Computed values

| crystal | symmetry | functional | remark | energy of mixing ΔE_mix (reference states: Pb4SnSe2Te3 and Cd4SnSe2Te3, both in space group Imm2) [meV/atom] |
|---|---|---|---|---|
| monoclinic Cd5Pb3Se4Sn2Te6 | C2 | hybrid DFT (HSE06) | doubtful: it includes the strain energy of another functional's geometry | 16.09 |